{"formula": "molybdenum(IV) telluride", "case": "free-standing 2D crystal", "xc": "AM05", "electron affinity [eV]": 3.65}